Task: estimate the PBEsol0 result for Mg3S2Se2Zn in Fmm2 (remark: doubtful: it includes the strain energy of another functional's geometry).
Answer: mixing energy relative to Zn2SSe and Mg2SSe in the P-4m2 structure 7.954 meV per atom